First-principles data

Crystal & Symmetry & System & Method & Remark & Result \\
\hline
InKRb2IBr3 & Pm & - & mTASK & doubtful & directionally averaged hole effective mass (harmonic mean) 2.829 m_0 \\
AlScYN3 & P3m1 & under uniaxial strain of -1% in the [0001] direction & DFT-PBEsol & doubtful: the gap is so narrow that the bands may be inverted & directionally averaged hole effective mass (harmonic mean) 0.431 m_0 \\
HfZr4S3Se7 & P3m1 & - & DFT-r2SCAN & - & directionally averaged hole effective mass (harmonic mean) 0.300 m_0 \\
Mg4SrSO4 & C2/m & - & DFT (LDA) & doubtful & directionally averaged hole effective mass (harmonic mean) 0.639 m_0 \\
InLiNa2Br4Cl2 & P1 & - & DFT-r2SCAN & - & directionally averaged hole effective mass (harmonic mean) 3.310 m_0; maximum phonon frequency at Γ (simulation cell) 257.0 cm⁻¹; ΔE_mix vs. R3 Na2LiInBr6 and R3 Na2LiInCl6 0.463 meV per atom \\
CuMgCsSe2 & Cmme & - & HLE16 & doubtful & directionally averaged hole effective mass (harmonic mean) 2.007 m_0 \\
ordered InCl0.4Br0.6 & C2/m & - & DFT-r2SCAN & doubtful & directionally averaged hole effective mass (harmonic mean) 0.303 m_0 \\
SnCdK2Br6 & R3 & - & DFT-PBEsol & - & directionally averaged hole effective mass (harmonic mean) 0.751 m_0; isotropic shear modulus μ (Hill approximation) 6.69 GPa; modulus of elasticity (Hill average) 18.36 GPa; second-order elastic constant C11 36.89 GPa; second-order elastic constant C12 23.65 GPa \\
ordered Sc0.5In0.5N & I41/amd & - & DFT-PBEsol & - & directionally averaged hole effective mass (harmonic mean) 0.555 m_0; isotropic shear modulus μ (Hill approximation) 114.2 GPa; modulus of elasticity (Hill average) 286.5 GPa; second-order elastic constant C11 310.3 GPa; second-order elastic constant C12 124.4 GPa \\
NaCsTe & P-6m2 & - & MS-B86bl & - & directionally averaged hole effective mass (harmonic mean) 0.966 m_0 \\
AgCs2I & R3m & - & DFT-r2SCAN & - & directionally averaged hole effective mass (harmonic mean) 2.557 m_0 \\
ordered Cs2CaTe1.5S0.5 & Cm & - & DFT-r2SCAN & - & directionally averaged hole effective mass (harmonic mean) 1.297 m_0; maximum phonon frequency at Γ (simulation cell) 278.4 cm⁻¹; ΔE_mix vs. Ibam Cs2CaTe2 and Ibam Cs2CaS2 4.105 meV per atom \\
Zn2SiO4 & Pbam & - & DFT-PBEsol & - & directionally averaged hole effective mass (harmonic mean) 1.156 m_0; isotropic shear modulus μ (Hill approximation) 71.46 GPa; modulus of elasticity (Hill average) 189.9 GPa; polycrystalline Poisson's ratio ν (Hill average) 0.329; longitudinal acoustic velocity (polycrystalline average) 6.951 km s⁻¹ \\
PdTeO3 & P21/m & - & r2SCAN+rVV10 & - & directionally averaged hole effective mass (harmonic mean) 1.546 m_0 \\
Na3VO4 & P-43m & - & vdW-DF & doubtful & directionally averaged hole effective mass (harmonic mean) 6.438 m_0 \\
InNaS2 & P3m1 & - & AM05 & doubtful & directionally averaged hole effective mass (harmonic mean) 0.716 m_0 \\